Simulation summary

| Compound | Symmetry | System | measured | Method | Result |
|---|---|---|---|---|---|
| MgCd2ZnSe4 | Amm2 | -2.4% [100] uniaxial strain | - | PBEsol | theoretical band gap 0.89 eV |
| W3Mo2Si10 | C2/m | +0.5% uniaxial strain along [001] | - | PBEsol | density of states within about 0.4 eV of the Fermi level 0.124 states/eV per atom; energy relative to the unstrained cell 0.397 meV/atom; uniaxial stress, positive in tension 2.081 GPa |
| NbWAl6 | P4/mmm | - | - | PBEsol | density of states within about 0.2 eV of the Fermi level 0.418 states/eV per atom |
| GeSb2Se4 | I-4m2 | at 2 GPa | - | LDA | change in volume -3.016 % |
| LaNbInC | P63mc | - | - | r²SCAN | density of states within about 0.2 eV of the Fermi level 0.641 states/eV per atom |
| Au2CdSnS4 | I-42m | - | - | PET-OMat-S+D3(BJ) (machine-learned potential) | volume 23.9 Å³ per atom |
| Sc2YAlO6 | Cm | - | - | PBEsol | mean distance from the Y site to its 4 nearest neighbours 2.176 Å |
| ilmenite-type LiTaO3 | - | - | LiTaO3 (trigonal, R3c): density = 7.45 g/cm³ (single crystal, 298 K) | PBE | lattice constant a 5.258 Å; lattice constant c 14.48 Å; density 6.781 g/cm³; mean distance to the nearest neighbour 1.973 Å |